Simulation summary

bare Pt(111), tricarbonyl(trimethylenemethane)ruthenium adsorbed on a full inhibitor layer of butanethiol (bound by BuSH → C4H9S* + ½ H2; 5.4 per nm²), 1.67 nm² cell / r2SCAN+rVV10 (remark: not checked against measurements) / molecular E_ads, negative for exothermic adsorption: -0.43 eV